First-principles data

Within r²SCAN+D3(BJ)-ATM, a neutral missing rhodium atom in trigonal Rh2Pt7 (P-31m, no. 162) (periodic cell with 27 atoms) is found to have a near-Fermi-level density of states (DOS, window half-width ≈ 0.4 eV) of 1.437 states/eV per atom.
orthorhombic CaMn2NP (Cmcm, no. 63) was studied in PET-OMat-S (machine-learned potential), where its G_Hill equals 78.03 GPa, its isotropic Young's modulus in the Voigt–Reuss–Hill (VRH) scheme equals 195.4 GPa, its Poisson's ratio from the Hill-averaged bulk and shear moduli equals 0.252, its longitudinal sound velocity v_l (polycrystalline) equals 6.840 km/s, its isotropic aggregate V_S equals 3.938 km/s and its Debye temperature from elastic wave velocities equals 555.6 K.
A neutral missing platinum atom (next to 4 Ni and 8 Pt) in tetragonal CrPt6Ni (P4/mmm, no. 123) (periodic cell with 32 atoms) was studied in PBEsol+DMFT, where its largest local d moment surviving at long times in the paramagnet equals 3.468 μ_B and its max. instantaneous d moment equals 3.726 μ_B.
Within DFT (r2SCAN), triclinic Al2Ga4AsP5 (P1, no. 1) (remark: doubtful) is found to have an effective mass of electrons of 0.33 m0.
The (001) surface of MgCo4Ge6 (I-42m) (12.9 Å film) was studied in hybrid DFT (HSE06) (remark: doubtful: it includes the strain energy of another functional's geometry), where its γ_surf equals 1.61 J m⁻².
Within hybrid DFT (HSE06), the (100) face of CrB-type ScSi (Cmcm, no. 63) (d_slab = 7.9 Å) is found to have a near-Fermi-level density of states (DOS, window half-width ≈ 0.2 eV) of 0.639 states/eV per atom.
rhombohedral TiCoAl2 (R-3m, no. 166) was studied in WC, where its magnetic moment equals 0.25 μB per atom.
The (100) face of orthorhombic La5PAs4 (Immm, no. 71) (d_slab = 6.5 Å) was studied in DFT (PBEsol), where its γ_surf equals 1.31 J m⁻².
The (100) face of tetragonal K2PtH4 (P42/mnm, no. 136) (d_slab = 11.1 Å) was studied in HISS, where its calculated bandgap equals 4.54 eV.
A hafnium atom occupying a scandium lattice site in orthorhombic ScRhGe (Pnma, no. 62) (on 1 of 8 sublattice sites) was studied in r²SCAN+SOC, where its substitution energy equals 0.42 eV.
A neutral chromium-on-iron antisite in tetragonal Cr2FeGaN (P4/mmm, no. 123) (periodic cell with 30 atoms) was studied in PBEsol+DMFT, where its largest local d moment surviving at long times in the paramagnet equals 2.794 μ_B and its max. instantaneous d moment equals 3.236 μ_B.
Within r²SCAN+SOC, the (101) face of tetragonal MgV2Ir3 (P4/mmm, no. 123) (d_slab = 8.2 Å) is found to have an electron work function of 4.33 eV.
Within hybrid DFT (HSE06), a neutral missing copper atom (next to 4 Ag and 8 Cu) in orthorhombic Ag6Cu5Al (Amm2, no. 38) (36 atoms per supercell, pure elements as reference) (remark: doubtful: it includes the strain energy of another functional's geometry) is found to have an energy of formation of 0.71 eV.
Within PET-OMat-S (machine-learned potential), BeAg2SnTe3S (P1) is found to have a volume per atom of 28.4 Å³/atom.
hexagonal ScTiNi (P-62m, no. 189) was studied in hybrid DFT (HSE06), where its near-Fermi-level density of states (DOS, window half-width ≈ 0.2 eV) equals 0.441 states/eV per atom.
Within SevenNet-l3i5 (machine-learned potential), Co3Ni5 (P2/m) is found to have a volume per atom of 10.7 Å³/atom.
The (100) face of tetragonal Nb2Co2In (P4/mbm, no. 127) (d_slab = 7.0 Å) was studied in MS0, where its near-Fermi-level density of states (DOS, window half-width ≈ 0.2 eV) equals 0.875 states/eV per atom.
LaBiO2Te (I4mm) was studied in MVS, where its calculated largest E_g near the Fermi energy equals 1.674 eV and its calculated HOMO-LUMO gap equals 1.674 eV.
A molybdenum atom occupying a tellurium lattice site (site 3 of 5) in rhombohedral In7Te10 (R32, no. 155) (on 1 of 20 sublattice sites) was studied in DFT (r2SCAN), where its net spin magnetisation per cell equals 4 μ_B and its largest local magnetic moment (spin contribution) equals 3.486 μ_B.
Within LAK, Li4HfTi3Rh4Pb4 (P-43m) (remark: doubtful) is found to have a m_h* (harmonic average over directions) of 0.730 m0.
Within DFT (r2SCAN), the (101) face of tetragonal Co2Ni3 (I4/mmm, no. 139) (d_slab = 9.7 Å) is found to have a nearest-neighbor distance averaged over all atoms of 2.380 angstrom, a height difference between the highest and lowest nuclei in the film of 8.904 angstrom and a shortest interatomic distance of 2.289 angstrom.
A phosphorus atom occupying a tellurium lattice site in trigonal Hf6NiTe2 (P31m, no. 157) (on 1 of 6 sublattice sites) was studied in TM, where its near-Fermi-level density of states (DOS, window half-width ≈ 0.4 eV) equals 0.626 states/eV per atom.
Within DFT (r2SCAN), tetragonal Rb4IrO4 (I4/m, no. 87) (remark: not the ground state) is found to have a largest local magnetic moment (spin contribution) of 1.366 μ_B.
Within DFT (r2SCAN), orthorhombic Bi2SiO5 (Cmc21, no. 36) is found to have a lowest photon energy hν with α ≥ 10 μm⁻¹ of 4.824 eV, a reflectivity R(λ = 589 nm) of 14.44 %, a n(589 nm) of 2.225, an optical constant k at λ = 589 nm of 0.000, a n(193 nm) of 2.581 and an optical constant k at λ = 193 nm of 1.299.